DFT results

CoCu4(1 0 0) surface (space group C2/m), 7.3-Å-thick slab
functional: DFT-PBEsol
surface energy σ: 2.06 J/m²